Calculated properties

| crystal | case | functional | remark | lattice constant a [Å] | lattice parameter b [Å] | lattice constant c [Å] | volume per formula unit [Å^3] | mean octahedron–anion–octahedron bond angle [°] |
|---|---|---|---|---|---|---|---|---|
| La/Al co-doped SrTiO$_{3}$ perovskite (3 La replacing Sr and 3 Al replacing Ti per 8 f.u.) | space group P1, single quasi-random configuration, relaxed stress-free cell, referred to pseudocubic axes a ≤ b ≤ c | DFT-PBEsol | not checked against measurements | 3.833 | 3.834 | 3.874 | 56.93 | 169.7 |